Simulation summary

Q: What does r2SCAN+rVV10 give for AgBaSSe2Y in Cmcm, orthorhombic?
A: The electron effective mass along the a axis is 0.39 m0, the effective mass of electrons along the crystallographic b axis is 0.79 m0 and the electron effective mass along [001] is 0.99 m0.

Q: What does r2SCAN+rVV10 give for Rb2S2SeTi in Cmcm, orthorhombic?
A: The electron effective mass along [001] is 0.37 m0, the electron effective mass along the a axis is 15 m0 and the effective mass of electrons along the crystallographic b axis is 20 m0.

Task: estimate the r2SCAN result for BaO4Te in P2_1/c, monoclinic.
Answer: effective mass of electrons along the crystallographic b axis 0.53 m0, electron m* at 5° relative to the a–b plane normal 0.60 m0 and electron effective mass in a direction tilted 5 degrees from the a axis 0.73 m0

Q: What does r2SCAN give for Ti3Au4Sn4 in I-42m?
A: The in-plane (ab) electron effective mass is 1.4 m0 and the electron effective mass along [001] is 0.69 m0.

Task: estimate the r2SCAN+U result for Br2CoF2K2 in C2/m, monoclinic.
Answer: effective mass of electrons along the crystallographic b axis 40 m0

Task: estimate the r2SCAN result for Au2Gd4O9 in Pbcn, orthorhombic.
Answer: electron effective mass along [001] 0.99 m0, electron effective mass along the a axis 1.6 m0 and effective mass of electrons along the crystallographic b axis 3.2 m0

Task: estimate the r2SCAN+U+rVV10 result for C4H8N2NiO6 in P2_1/c, monoclinic.
Answer: electron effective mass in a direction tilted 2 degrees from the a axis 4.2 m0, effective mass of electrons along the crystallographic b axis 7.0 m0 and electron m* at 2° relative to the a–b plane normal 10 m0

Q: What does r2SCAN+rVV10 give for C5H5NO4S in P2_12_12_1, orthorhombic?
A: The electron effective mass along the a axis is 6.8 m0, the electron effective mass along [001] is 29 m0 and the effective mass of electrons along the crystallographic b axis is 29 m0.

Q: What does r2SCAN give for Ag3NO3Se in R3c, rhombohedral?
A: The in-plane (ab) electron effective mass is 0.43 m0 and the electron effective mass along [001] is 0.58 m0.

Task: estimate the r2SCAN+U+rVV10 result for Cl6MnPb in R-3m, rhombohedral.
Answer: in-plane (ab) electron effective mass 1.8 m0 and electron effective mass along [001] 1.5 m0

Q: What does r2SCAN+rVV10 give for Bi3Cl5O10Te4 in C2/m, monoclinic?
A: The effective mass of electrons along the crystallographic b axis is 0.28 m0, the electron effective mass in a direction tilted 2 degrees from the a axis is 1.2 m0 and the electron m* at 2° relative to the a–b plane normal is 7.7 m0.

Q: What does r2SCAN give for BiLaO4 in P2_1/c, monoclinic?
A: The effective mass of electrons along the crystallographic b axis is 0.58 m0, the electron mass 15° off the [101] direction is 0.60 m0 and the electron mass 15° off the [10−1] direction is 0.78 m0.

Q: What does r2SCAN give for orthorhombic LaO3Sc in Pnma, orthorhombic?
A: The electron effective mass along the a axis is 1.2 m0, the effective mass of electrons along the crystallographic b axis is 1.3 m0 and the electron effective mass along [001] is 2.2 m0.

Task: estimate the r2SCAN+rVV10 result for C11H10CdN2O5 in P-1.
Answer: electron effective mass m_e* (15° off the b-axis) 5.6 m0, electron mass 14° off the [101] direction 12 m0 and electron mass 16° off the [10−1] direction 21 m0

Task: estimate the r2SCAN+U result for Al3FeNa4O8 in P1, triclinic.
Answer: electron mass 3° off the [1−10] direction 37 m0

Q: What does r2SCAN give for ZnTa2O6 in Pbcn?
A: The electron effective mass along the a axis is 0.95 m0 and the electron effective mass along [001] is 3.6 m0.